PBEsol predicts that BaMg2Si2O7 [C2/c] (-2% uniaxial strain parallel to [100]) has a static εr of 10. PBEsol predicts that HfTiNi2Si2 [R3m] (remark: doubtful) has a static εr of 26. PBEsol gives C12H30I4N2 [C2/m] (at 3 GPa) (remark: doubtful: the cell isn't fully relaxed) a static εr of 7. PBEsol predicts that La3CuPbS7 [P63] (remark: doubtful) has a static εr of 20. PBEsol gives LiNaSO4 [I-4] a static εr of 4. r2SCAN predicts that Y2O3 [Pbca] (on the lattice of In2O3) has a static εr of 14. Measurements on unstrained Y2O3 (Ia-3) find a static permittivity of 15 (approximate value). PBEsol predicts that LuBiO4 [P21/c] (remark: doubtful) has a static εr of 27. LDA gives wurtzite LiBr [P63mc] a static εr of 5. When LiBr (Fm-3m) is measured, the static permittivity is 13.33.